* TiSn2S3Te3 (P3m1, #156): r2SCAN+rVV10 formation energy -0.58 eV/atom
* Mo3Ir2Ni (P-6m2): PET-OMat-S (machine-learned potential) formation energy -0.08 eV/atom
* SnCdAg2STe3 (Cm, #8), Cm-ordered, unlike-pair fraction 50%: DFT (PBEsol) formation energy -0.19 eV/atom
* MgMnGe (I4mm, #107): SCAN+rVV10 formation energy 0.00 eV/atom
* SnMg4SiO8 (P3m1, #156): optPBE-vdW formation energy -2.65 eV/atom
* CsLiIrCl6 (P312): DFT (PBEsol) formation energy -1.18 eV/atom
* Cu2YAl (Fm-3m, #225): hybrid DFT (HSE06) formation energy -0.41 eV/atom
* USb2 (P4/nmm, #129): hybrid DFT (HSE06) (remark: doubtful: it includes the strain energy of another functional's geometry) formation energy -0.72 eV/atom [measured: formation enthalpy = -173.6 kJ/mol (298.15 K, direct reaction calorimetry)]